First-principles data

Si-site-doped SiGe (F-43m) with 3.7×10²⁰ In atoms per cm³ (1.56% of that sublattice), ordered alloy, periodic array of neutral dopants, at the undoped r2SCAN lattice, no spin-orbit coupling by LAK on r2SCAN geometries (remark: not checked against measurements) → band velocity at the Fermi surface normalized to the undoped band's (corrected for the dopant array's band folding) 0.90, fraction of spectral weight remaining in the unfolded band at the Fermi surface (FS) 75 %, relative In weight in the band's Fermi-surface states 6.7 %, replaced-atom character of the undoped band at the Fermi surface 0.6 %
bare amorphous InGaZnO4, C atom (bonded to 2 H, C and Zn) of intact adsorbed ZnEt2, coverage 0.86 per nm² by PBEsol ΔSCF on r2SCAN+rVV10 geometries (remark: not checked against measurements; one small patch, and a learned potential made the glass; at best metastable, as a reacted form is lower) → core-level C 1s binding-energy shift (relative to C bonded to 2 H, C and Zn in gaseous ZnEt2) -0.23 eV
indium zinc oxide (amorphous, 2 In per 1 Zn), O atom (bonded to 3 In and 2 Zn; 3.05 Å from the defect) at an O vacancy (charge 0; the missing O was bonded to 3 In; nearest metals In at 1.6 Å, In at 2.0 Å, In at 2.3 Å, In at 3.6 Å and In at 3.6 Å) by HSE06 on r2SCAN geometries (remark: such values missed their lab check; a learned potential made the glass; it may ionize in a larger cell) → ¹⁷O NMR quadrupolar coupling parameter C_Q -3.24 MHz
2H-molybdenum(IV) selenide [P63/mmc], N substitutional on Se (N(Se)) by r2SCAN+rVV10 → nitrogen Bader net charge at a total defect charge of 0 -1.17 e, nitrogen Bader net charge at a total defect charge of -1 -1.20 e
NiSi (nickel monosilicide) [Pnma], vacancy-mediated Cu diffusion, on Si's site, paired with a vacancy of Si, axes b < a < c by r2SCAN (remark: not checked against measurements; activation energies built on it missed their lab check) → migration energy along [010] 1.05 eV, upper bound on the barrier to 3D long-range migration, E_m 1.50 eV, E_saddle,max (solute hops) − E_min (solute–vacancy pair) 0.55 eV
zinc-blende InAs [F-43m], C on As's site, charge -1, no free-carrier scattering, 1e20 defects/cm³, 300 K, relaxation-time approximation by HSE06 (partly with r2SCAN force constants) + T-matrix and Boltzmann transport (remark: the same calculation in r2SCAN missed its lab check on dopants that give free carriers; the defect's scattering is probably a little low) → vibrational frequency below which modes carry 50% of the phonon heat flux 1.0 THz, Λ_ph at 50% cumulative κ_ph 480 nm
bare TiSi2(001) in the C54 phase, MoO2Cl2 adsorbed on a full inhibitor layer of butanal (bound by butanal → C4H7O* + H*; 3.8 per nm²), 1.57 nm² cell by rev-vdW-DF2//r2SCAN+rVV10 (remark: not checked against measurements; includes a rearrangement of the surface; other bonds change too; the reference layer relaxed to a lower form; the slab has a lower form) → ΔE_ads for the molecularly adsorbed state (negative = stable) -1.82 eV
product complex of the gas-phase protolysis CoCp(CO)2 + HCOOH → Co(HCOO)(CO)2 + CpH, singlet by ωB97M-V//ωB97X-D3(BJ) (remark: not checked against measurements) → H − H(separated reactants) at 298 K 52.2 kJ mol⁻¹